DFT results

| Compound | Space group | Functional | Calculated band gap [eV] | observed |
|---|---|---|---|---|
| CsFO2Se | Pnma | HSE | 4.09 | - |
| SeSi | Pnma | optB86b-vdW | 0.00 | - |
| Mg2O3V | P-3m1 | r2SCANh | 3.08 | - |
| Zn3Sc2N4 | P4/mmm | r²SCAN | 0.44 | - |
| BaTa4O11 | P6322 | r2SCANh | 4.82 | - |
| Fe2MnNi3O8 | Imma | HSE | 2.48 | - |
| Ir3Si4W | R3 | r²SCAN | 0.00 | - |
| C2CaO6Sn | P-1 | r2SCAN+rVV10 | 4.12 | - |
| AlBa2BiO6 | Fm-3m | HSE | 1.19 | - |
| AgP3Ru2 | Pm | r2SCAN+rVV10 | 0.00 | - |
| FeNb5O14 | P-1 | HSE | 3.26 | - |
| O9Sr2V3 | Cc | HSE | 3.22 | - |
| monoclinic Mo2O8Zr | C2/c | HSE | 4.35 | - |
| CuF7Ni | C2/c | HSE | 1.81 | - |
| Mo2O4Sr | P4/mmm | r²SCAN | 0.00 | - |
| As2CaLi2Mg | F-43m | HSE | 2.14 | - |
| Al5Ca2F19 | P2_1/m | r²SCAN | 7.99 | - |
| LaB3O6 | C2/c | r2SCAN+rVV10 | 5.54 | - |
| Ca2O4Re | Pbca | HSE | 2.76 | - |
| BeMgN4Si2 | I-4 | r2SCAN+rVV10 | 3.82 | - |
| GaLiS2 | Pca2_1 | r2SCANh | 4.35 | GaLiS2 (Pna21): band gap 4.15 eV |
| Li3In3Sn5 | P-42m | r2SCAN+rVV10 | 0.00 | - |
| Fr2Te | P6_3/mmc | HSE | 2.00 | - |
| MgO3Tc | R-3 | HSE | 3.54 | - |